Calculated properties

PET-OMAD-S (machine-learned potential) run on AlB₂GaN₄ [Pm] finished: shear modulus (VRH average) = 171.3 GPa, E_VRH = 420.5 GPa, Poisson's ratio (Voigt–Reuss–Hill average) = 0.228, Vickers hardness predicted by an empirical model = 25.86 GPa, polycrystalline longitudinal sound velocity = 10.48 km s⁻¹, transverse elastic wave velocity in the polycrystal = 6.228 km s⁻¹
MACE-MPA-0 (machine-learned potential) run on BiKNaRb [F4̄3m] finished: shear modulus (VRH average) = 7.35 GPa, E_VRH = 19.11 GPa, elastic constant C11 = 24.05 GPa, elastic constant C12 = 11.83 GPa, elastic constant C44 = 8.32 GPa, Poisson's ratio (Voigt–Reuss–Hill average) = 0.300
SevenNet-0 (machine-learned potential) run on P₂Pd₂Zr [P3̄m1] finished: shear modulus (VRH average) = 28.54 GPa, E_VRH = 80.50 GPa, elastic constant C11 = 190.5 GPa, elastic constant C12 = 137.1 GPa, elastic constant C13 = 131.6 GPa, elastic constant C33 = 169.6 GPa
GGA-PBEsol run on In3Ga2Al2As7 [R3m] finished: shear modulus (VRH average) = 32.94 GPa, E_VRH = 84.08 GPa, elastic constant C11 = 111.1 GPa, elastic constant C12 = 40.66 GPa, elastic constant C13 = 34.17 GPa, elastic constant C33 = 123.3 GPa
GGA-PBEsol run on AlAs₇Ga₇Sb [R3m] finished: shear modulus (VRH average) = 39.27 GPa, E_VRH = 98.37 GPa, elastic constant C11 = 124.4 GPa, elastic constant C12 = 41.34 GPa, elastic constant C13 = 32.64 GPa, elastic constant C33 = 134.2 GPa
PET-MAD-S 1.6 (machine-learned potential) run on AlBGa₄Sb₆ [P3m1] finished: shear modulus (VRH average) = 33.77 GPa, E_VRH = 83.87 GPa, elastic constant C11 = 101.0 GPa, elastic constant C12 = 31.82 GPa, elastic constant C13 = 25.16 GPa, elastic constant C33 = 121.5 GPa
GGA-PBEsol run on Mg₂O₄Zr [Imma] finished: shear modulus (VRH average) = 69.11 GPa, E_VRH = 178.1 GPa, Poisson's ratio (Voigt–Reuss–Hill average) = 0.288, polycrystalline longitudinal sound velocity = 7.529 km s⁻¹, transverse elastic wave velocity in the polycrystal = 4.107 km s⁻¹
PET-OMat-S (machine-learned potential) run on K₂LiNaS₂ [P4̄m2] finished: shear modulus (VRH average) = 13.66 GPa, E_VRH = 34.69 GPa, elastic constant C11 = 44.53 GPa, elastic constant C12 = 13.03 GPa, elastic constant C13 = 17.97 GPa, elastic constant C33 = 39.24 GPa
PET-OMat-S (machine-learned potential) run on Cd₅S₃Se₂TeZn [Cm] finished: shear modulus (VRH average) = 15.48 GPa, E_VRH = 41.84 GPa, highest zone-center phonon frequency of the computed cell = 276.3 cm⁻¹, enthalpy of mixing ΔH_mix from the Cm end members Cd₅ZnS₄Se₂ and Cd₅ZnTe₄Se₂ = 22.41 meV atom⁻¹, Poisson's ratio (Voigt–Reuss–Hill average) = 0.352, polycrystalline longitudinal sound velocity = 3.672 km s⁻¹
GGA-PBEsol run on As₂CdP₂Sn₂Zn [C2] finished: shear modulus (VRH average) = 30.77 GPa, E_VRH = 79.34 GPa, highest zone-center phonon frequency of the computed cell = 322.3 cm⁻¹, enthalpy of mixing ΔH_mix from the I212121 end members CdSnPAs and ZnSnPAs = 5.461 meV atom⁻¹, Poisson's ratio (Voigt–Reuss–Hill average) = 0.289, polycrystalline longitudinal sound velocity = 4.462 km s⁻¹
PET-OMat-S (machine-learned potential) run on Ag4Cd2InGa [Cmmm] finished: shear modulus (VRH average) = 10.66 GPa, E_VRH = 30.27 GPa, Poisson's ratio (Voigt–Reuss–Hill average) = 0.419, polycrystalline longitudinal sound velocity = 2.929 km s⁻¹, transverse elastic wave velocity in the polycrystal = 1.092 km s⁻¹, Debye temperature Θ_D from the average sound velocity = 137.1 K
PET-OMat-S (machine-learned potential) run on Hf₃P₄Rh₄Ti [P4̄3m] finished: shear modulus (VRH average) = 55.73 GPa, E_VRH = 149.9 GPa, elastic constant C11 = 210.1 GPa, elastic constant C12 = 136.9 GPa, elastic constant C44 = 73.91 GPa, Poisson's ratio (Voigt–Reuss–Hill average) = 0.345
PET-OMAD-S (machine-learned potential) run on anticotunnite magnesium germanide finished: shear modulus (VRH average) = 21.55 GPa, E_VRH = 56.68 GPa, energy per atom referenced to the Fm3̄m structure = 42.10 meV atom⁻¹, Poisson's ratio (Voigt–Reuss–Hill average) = 0.315, polycrystalline longitudinal sound velocity = 4.856 km s⁻¹, transverse elastic wave velocity in the polycrystal = 2.522 km s⁻¹ [experiment: Mg2Ge (Fm-3m): shear modulus = 46.8 GPa (Voigt average from measured stiffnesses)]
PET-OMAD-S+D3(BJ) (machine-learned potential) run on CsKNa₂S₂ [P4mm] finished: shear modulus (VRH average) = 12.34 GPa, E_VRH = 32.24 GPa, elastic constant C11 = 48.60 GPa, elastic constant C12 = 10.62 GPa, elastic constant C13 = 22.74 GPa, elastic constant C33 = 40.97 GPa
MACE-MPA-0+D3(BJ) (machine-learned potential) run on Lu₂O₄S₃Sc₂ [Amm2] finished: shear modulus (VRH average) = 50.83 GPa, E_VRH = 131.5 GPa, highest zone-center phonon frequency of the computed cell = 532.8 cm⁻¹, enthalpy of mixing ΔH_mix from the Amm2 end members Lu₄S₃O₄ and Sc₄S₃O₄ = -3.275 meV atom⁻¹, Poisson's ratio (Voigt–Reuss–Hill average) = 0.293, polycrystalline longitudinal sound velocity = 5.321 km s⁻¹
PET-OMAD-S (machine-learned potential) run on InAl3N4 [Pm] finished: shear modulus (VRH average) = 93.22 GPa, E_VRH = 237.9 GPa, Poisson's ratio (Voigt–Reuss–Hill average) = 0.276, Vickers hardness predicted by an empirical model = 14.08 GPa, polycrystalline longitudinal sound velocity = 8.186 km s⁻¹, transverse elastic wave velocity in the polycrystal = 4.553 km s⁻¹